elementary step CCN* → CN* + C* on the silicon-terminated (011) surface of IrSi (indexed with b < a < c) by rev-vdW-DF2 (remark: this method missed its lab check) -> forward activation barrier from the adsorbed reactant 1.61 eV
H at the Σ7 (0001) twist grain boundary in hcp Ru, 0.75 solute atoms per nm² by DFT (PBEsol) (remark: the same calculation in r2SCAN missed its lab check) -> segregation energy at the most favorable segregation site, referenced to the lowest-energy bulk Ru site (negative means segregation is favorable) -0.23 eV
surface-hydroxylated m-HfO2(-111) (2.3 OH_t and 2.3 OH_br per nm²), C atom (bonded to H and 2 C; one of 2 alike) of intact adsorbed thiophene, surface concentration Γ = 0.76 nm⁻² by PBEsol ΔSCF on r2SCAN+rVV10 geometries (remark: its lab check passed, but had no case like this) -> binding energy E_b of the carbon 1s level with respect to the vacuum level of the surface without adsorbates (calibrated to one measured line) 289.94 eV
isolated Co adatom on Co(0001) with in-surface Bi at a concentration of 1/4 ML by RPBE (remark: not checked against measurements; the adatom is metastable, as it's lower once it enters or rearranges the surface; the added element's arrangement is assumed) -> lowest hopping diffusion barrier 0.605 eV, barrier for replacement of a surface-layer atom by the adatom (exchange process) 0.551 eV